First-principles data

Within PBEsol on rescaled r²SCAN geometries, Cl at a vacancy trap on the C sublattice of tungsten carbide [P6̄m2] (Cl next to 6 W and 8 C) (remark: not checked against measurements; the small cell strains the interstitial, raising its energy) is found to have an interstitial Cl–vacancy binding energy without zero-point correction (positive = attractive) of 7.77 eV and a vacancy trap binding energy for the chlorine interstitial (attraction positive, r2SCAN ZPVE included) of 7.77 eV.
Within r²SCAN+rVV10 on rescaled r²SCAN geometries, Cl at a vacancy trap on the Al sublattice of vanadium aluminum carbide [P6₃/mmc] (Cl next to 3 V) (remark: not checked against measurements) is found to have an interstitial Cl–vacancy binding energy without zero-point correction (positive = attractive) of 3.84 eV and a vacancy trap binding energy for the chlorine interstitial (attraction positive, r2SCAN ZPVE included) of 3.85 eV.